Compound; Space group; Theory; net magnetization [μB per atom]
AlCo2; Fd-3m; LAK; 1.19
orthorhombic Ni4PdCo3; No. 25; DFT (PBEsol); 0.99